{"formula": "Au3Zn in contact with 6H-SiC(000-1)", "xc": "r2SCAN with HSE06 band edges", "remark": "this method failed its lab check", "electron barrier height [eV]": 1.30, "hole barrier height [eV]": 1.61}
{"formula": "rhombohedral CsICl2(01-12)/tetragonal SnO(001)", "xc": "r2SCAN+rVV10", "work of separation W_sep [J/m^2]": 0.17, "closest atomic contact across the interface [Å]": 3.22, "interface dipole (ID) [eV]": -0.05}
{"formula": "cubic FeCo(110)/rhombohedral CuGaO2(01-12)", "xc": "r2SCAN+rVV10", "closest atomic contact across the interface [Å]": 2.02, "interface dipole (ID) [eV]": 0.61}
{"formula": "Ge/GaAs on Ge(110)", "measured": "the interface of Ge with GaAs: valence band offset = 0.56 eV (in size, (110) face)", "xc": "HSE06 + SOC", "VBO (Ge relative to GaAs) [eV]": 0.582, "theoretical bandgap of Ge [eV]": 0.716, "theoretical bandgap of GaAs [eV]": 1.306}
{"formula": "cubic InAs(110)/δ-UO3(110)", "xc": "r2SCAN+rVV10", "work of separation W_sep [J/m^2]": 0.99, "closest atomic contact across the interface [Å]": 2.18, "interface dipole (ID) [eV]": -0.57}
{"formula": "Ru(0001) on TiO2-ended SrTiO3(001) (cubic perovskite structure)", "xc": "r2SCAN+rVV10 with HSE06 band edges", "electron barrier height [eV]": 0.35}
{"formula": "rhombohedral MoS2(0001)/tetragonal ScVO4(101)", "xc": "r2SCAN+rVV10", "work of separation W_sep [J/m^2]": 0.40, "closest atomic contact across the interface [Å]": 2.95, "interface dipole (ID) [eV]": -0.07}
{"formula": "two-layer hexagonal BN", "xc": "r2SCAN+rVV10", "out-of-plane interlayer force constant per unit area [GPa/nm]": 100.8, "tangential stiffness [GPa/nm]": 15.9, "z_min(upper-layer nuclei) − z_max(lower-layer nuclei) [Å]": 3.301}
{"formula": "amorphous B0.7Mg0.3O1.35 on GaN", "xc": "dielectric-dependent PBE0", "remark": "a learned potential made the glass", "theoretical forbidden gap width of the dielectric [eV]": 8.839}
{"formula": "oxygen substituting for arsenic at the Au(001)/GaAs(001) interface", "case": "1.56 × 10¹⁴ atoms per square centimeter", "xc": "HSE", "remark": "an idealized interface; the same calculation in r2SCAN failed its lab check on Si and Ge", "E_seg (relative to bulk GaAs) [eV]": -1.12}
{"formula": "B in place of Al, Ga or In at the interface of In0.5Al0.5As on In0.5Ga0.5As(001)", "case": "1.44×10¹⁴ per cm²", "xc": "HSE", "dopant energy on the Ga sublattice deep inside In0.5Ga0.5As, relative to the primary interface site [eV]": 0.00, "relative energy E_rel at the gallium site in the 4th atomic plane of In0.5Ga0.5As (main interface site as reference) [eV]": 0.00, "ΔE (substituting for Ga in In0.5Ga0.5As atomic layer 2, relative to the main interface site) [eV]": 0.02, "dopant energy on the Al sublattice deep inside In0.5Al0.5As, relative to the primary interface site [eV]": 0.07}
{"formula": "Y3Si5 in contact with Si(001), with Ba segregation", "xc": "r²SCAN", "specific interfacial energy [J/m^2]": 0.60}